Simulation summary

non-crystalline In-Zn oxide of metal composition In:Zn = 2:1, In atom (bonded to 6 O; 3.33 Å from the defect) at an O vacancy (charge +2; the missing O was bonded to 4 In; nearest metals In at 2.1 Å, In at 2.3 Å, In at 2.5 Å, In at 2.6 Å and In at 3.3 Å) | HSE06 on r2SCAN geometries (remark: such values missed their lab check, which had only other elements; a learned potential made the glass) | quadrupole coupling C_Q of ¹¹⁵In: 221 MHz